Calculated properties

| Compound | Symmetry | System | Theory | Surface energy [J/m2] |
|---|---|---|---|---|
| SrCO3 | P21/m | (010) surface, 7.6 Å film | SevenNet-l3i5 (machine-learned potential) | 0.7 |